Computed values

With r2SCAN, we obtain for Sb on N's site in TiN (Fm-3m) a Bader charge on Sb of -0.89 e, a Sb magnetic moment of 0 Bohr magnetons, a defect relaxation volume of 22.3 Å^3, a shortest Sb-Ti interatomic distance of 2.41 angstrom and a shortest Sb-N interatomic distance of 3.03 angstrom.